DFT results

formula, symmetry, case, functional, net spin magnetisation per cell [Bohr magnetons], largest on-site spin moment [Bohr magnetons]
B₃N₂P, "C222, orthorhombic", "oxygen substitutional on nitrogen (site 3 of 3), 1/8 substitution", r2SCAN+D4, 1, 0.125
Ba₂TiSe₄, "P2₁/m, monoclinic", "neutral barium monovacancy (11-fold site), periodic cell with 28 atoms", r2SCAN, 1.999, 0.250
clausthalite (lead selenide), -, "platinum substitutional on lead, dopant: Pt, 3.7%", rVV10, 2, 0.718
LiYB₄H₁₆, "P-42m, tetragonal", "neutral hydrogen monovacancy (site 1 of 3), periodic cell with 44 atoms", LDA, 1, 0.119